revTPSS run on potassium blue bronze (Mo10K3O30) finished: ΔEf = -1.9 eV atom⁻¹